Simulation summary

Mg2Cd3Se3Te2 in Cm, neutral Cd-on-Te antisite (next to 1 Cd and 3 Mg), 30-atom cell, from the pure elements by DFT (PBEsol) -> E_f 3.64 eV
tetragonal TaSiTe in No. 129, Se_Te center, substitution level 1/8 by N12 (remark: doubtful: it includes the strain energy of another functional's geometry) -> ΔE_sub -0.43 eV
orthorhombic K2MgH3F in No. 71 by DFT (PBEsol) -> lowest zone-center optical phonon frequency (negative if imaginary) 109.1 cm-1
tetragonal La4YSe5 in No. 139, Cl_Se center (next to 6 La), substitution level 1/25 by mBEEF -> density of states N(E) averaged over approximately EF ± 0.4 eV 0.598 states/eV per atom
GaBAsSb in Pmm2, neutral Ga-on-Sb antisite, 32-atom cell by DFT (PBEsol) -> density of states N(E) averaged over approximately EF ± 0.4 eV 0.119 states/eV per atom
cubic WAl12 in No. 204, Ge_W center, substitution level 1/4 by v2-sregTM -> density of states N(E) averaged over approximately EF ± 0.4 eV 0.324 states/eV per atom
AuCu2Zn in Pmmm, (110) surface, 8.7 Å film by PET-OMat-S (machine-learned potential) -> surface energy per unit area 0.98 J/m^2
tetragonal TiPt9Pd2 in No. 123, In_Pd center, substitution level 1/4 by r2SCAN meta-GGA -> density of states N(E) averaged over approximately EF ± 0.4 eV 0.953 states/eV per atom
TaVMn2Ir2Al2 in P-4m2 by SCAN+rVV10 -> density of states N(E) averaged over approximately EF ± 0.4 eV 0.134 states/eV per atom
orthorhombic Ba5GaSi2 in No. 69 by DFT (PBEsol) -> density of states N(E) averaged over approximately EF ± 0.4 eV 0.905 states/eV per atom
tetragonal TiPt8 in No. 139, Lu_Pt center (next to 10 Pt and 2 Ti), substitution level 1/24 by PET-OMAD-S (machine-learned potential) -> ΔE_sub -1.87 eV
monoclinic IrAlO4 in No. 14 by DFT (PBEsol) -> atomic volume 9.8 Å^3/atom
monoclinic Cu2Rh2Al7 in No. 12 by MS-PBEl -> density of states N(E) averaged over approximately EF ± 0.4 eV 0.266 states/eV per atom
tetragonal Ag2MoTe4 in No. 111 by DFT-LDA (remark: doubtful: the gap is so narrow that the bands may be crossed or inverted) -> computed band gap 0.02 eV
tetragonal ThAu2Si2(100) surface in No. 139, 6.5 Å thin film by MS0 -> computed band gap 0.00 eV
AgInSSe in I212121, Tl substituting for In, 1 in 8 by HSE06 hybrid DFT -> unit-cell edge length a 5.978 Å, b-axis lattice constant 6.101 Å, unit cell dimension c 11.66 Å, mean distance between the dopant and its 4 nearest neighbours 2.605 Å, change in average atomic volume 0.465 %
monoclinic GaNbO4(010) surface in No. 13, 16.7 Å thin film by DFT (PBEsol) -> ionisation energy 7.43 eV
Y4Rh2Au in R-3m by PET-MAD-S 1.6 (machine-learned potential) -> atomic volume 23.5 Å^3/atom
orthorhombic Sr2Pd4ZnP3 in No. 21, Au_Pd center (site 1 of 3), substitution level 1/12 by DFT (PBEsol) -> ΔE_sub 0.75 eV
cubic FeAl2 in No. 227 by DFT-LDA -> density of states N(E) averaged over approximately EF ± 0.4 eV 0.646 states/eV per atom
tetragonal Hf4GeSi(101) surface in No. 124, 8.1 Å thin film by r2SCAN meta-GGA -> density of states N(E) averaged over approximately EF ± 0.2 eV 0.622 states/eV per atom
monoclinic CdAt2 in No. 12 by rVV10 -> electron band mass 0.10 m_e
triclinic Nb4W3 in No. 1, neutral Vac_Nb center (site 2 of 4), supercell of 35 atoms by BEEF-vdW -> density of states N(E) averaged over approximately EF ± 0.4 eV 0.855 states/eV per atom
orthorhombic TiSi6C7 in No. 44, B_C center (site 2 of 4), doped with 14.3% boron by DFT (PBEsol) -> computed HOMO-LUMO gap 0.000 eV
orthorhombic Au6Cu5(001) surface in No. 71, 17.8 Å thin film by r2SCAN+SOC -> E_vac − EF 4.97 eV
monoclinic Fe2Co3Ga in No. 12 by MACE-MPA-0 (machine-learned potential) -> modulus of rigidity (Hill average) 69.54 GPa, isotropic Young's modulus in the Voigt–Reuss–Hill (VRH) scheme 185.3 GPa, frequency of the highest optical mode at Γ in the computed cell 267.9 cm-1, Poisson's ratio (Hill) 0.333, vL (polycrystal) 5.753 km/s, polycrystalline transverse sound velocity 2.880 km/s
hexagonal In2PAs(11-20) surface in No. 187, 7.7 Å thin film by MS-B86bl (remark: doubtful) -> density of states N(E) averaged over approximately EF ± 0.2 eV 0.401 states/eV per atom
monoclinic Ca2Ni2Ge(010) surface in No. 15, 11.0 Å thin film by HSE06 hybrid DFT -> computed band gap 0.00 eV
orthorhombic HfZr3Bi4 in No. 59, neutral Hf_Zr center (next to 6 Bi, 2 Hf and 2 Zr), 32 atoms per supercell, pure elements as reference by DFT (PBEsol) -> E_f 0.42 eV
rhombohedral Au3AgSn3 in No. 148 by HSE06 hybrid DFT -> computed band gap 0.00 eV
monoclinic Pd2InSb(001) surface in No. 14, 15.4 Å thin film by N12 (remark: doubtful: it includes the strain energy of another functional's geometry) -> surface energy per unit area 1.17 J/m^2
triclinic K2In2IBr5 in No. 1 by r2SCAN meta-GGA -> directionally averaged hole effective mass (harmonic mean) 0.892 m_e, energy relative to the composition-weighted average of KInI3 and KInBr3 in their R3 forms 4.439 meV atom⁻¹